First-principles data

crystal  space group  case  theory  remark  result  measured
Pd₂HgTe₃  P3̄m1  -  PBEsol  -  volume 23.9 Å³/atom  -
Ga₁₀AlInP₁₀As₂  P1  -  r2SCAN  -  hole mass (harmonic mean over directions) 0.228 m_e; energy of mixing from Ga5AlP5As and Ga5InP5As in the Cm structure -0.304 meV/atom  -
Al₆P₃SbAs₂  Pm  -  GFN1-xTB (tight binding)  -  volume 21.9 Å³/atom  -
β-FeP4  C2/c  (001) surface, 19.2 Å film  PBEsol  doubtful  mean distance to the nearest neighbour 2.181 Å; distance between the film's outermost nuclei 17.36 Å; shortest distance between two atoms 2.076 Å  -
bismuth(III) iodide  P3̄1m  nanosheet, 1 ML  SCAN  -  electron affinity 3.97 eV  -
c-boron nitride  -  (110) surface, 7.7 Å thick film  PBE  -  electron affinity 4.14 eV  BN (cubic, F-43m): electron affinity = -0.3 eV
Al₂TaNbO₈  Cm  -  HSE06  doubtful: it includes the strain energy of another functional's geometry  energy of mixing from AlTaO4 and AlNbO4 in the Cmc21 structure 1.766 meV/atom  -
CuAu-ordered GaSb₀.₅As₀.₅  -  -  PBEsol  -  density 5.463 g/cm³; mean distance to the nearest neighbour 2.522 Å; mean distance from As to its 4 nearest neighbours 2.493 Å; mean distance from Sb to its 4 nearest neighbours 2.611 Å  -
SnGeSi₂O₈  P1  -  PBEsol  -  bulk modulus 12 GPa  -
MoSTe  R3m  nanosheet, 1 ML  PBE+D3(BJ)  -  cleavage energy 0.67 J/m2  -
SrPbSi₂O₆  P4/mmm  -  PBE  -  mean electron mass 0.33 m_e  -
ordered In₀.₅Ga₀.₅Bi  P4₂/nmc  -  SevenNet-l3i5 (machine-learned potential)  -  shear modulus (Hill average) 3.14 GPa; Young's modulus (Hill average) 9.07 GPa; elastic constant C11 34.64 GPa; elastic constant C12 24.03 GPa; elastic constant C13 24.80 GPa; elastic constant C33 33.17 GPa  -
Ga₃AlAsP₂Sb  Pmm2  -  PET-OMat-S (machine-learned potential)  -  volume 23.6 Å³/atom  -
VCo₂Ni  R3̄m  -  PBEsol  -  density of states within about 0.4 eV of the Fermi level 0.861 states/eV per atom; spin polarisation near the Fermi level -14.23 %; largest spin moment on one atom 0.371 μB  -
CdZn₃S₂Se₂  P3m1  P substitutional on S (P_S) (next to 4 Zn), 1/8 substitution  PBE  doubtful  net spin moment of the cell 0.190 μB; largest spin moment on one atom 0.020 μB  -
Ni₃IrSi₄  Pm  neutral Ir on the Ni site (Ir_Ni) (site 2 of 3), simulation box of 32 atoms  PBE  -  density of states within about 0.4 eV of the Fermi level 0.279 states/eV per atom  -